hydrogen interstitial near the interface between orthorhombic Hf$_{0.5}$Zr$_{0.5}$O$_{2}$(100) and amorphous SiO$_{2}$, 2.8 Å into the amorphous SiO2 from interface 2, bonded to 1 O at charge +1, bonded to 1 Si + 1 Zr at charge -1 | hybrid DFT (HSE06) (remark: one site in one model; its depth differs with its charge; this method missed its lab check) | thermodynamic transition level (+1/-1) with respect to the valence band maximum of orthorhombic Hf$_{0.5}$Zr$_{0.5}$O$_{2}$: 3.72 eV | transition level below conduction band of orthorhombic Hf0.5Zr0.5O2 (+1/-1): 1.85 eV | +1/-1 trap level above the valence band edge of amorphous SiO$_{2}$: 4.23 eV | E$_{C}$ − E$_{t}$ (+1/-1, a-SiO$_{2}$): 3.24 eV